N12 run on Rb2Ag2SeTe in P-6m2 finished: min. optical phonon freq. at Γ (imag. as negative) = 34.04 cm^-1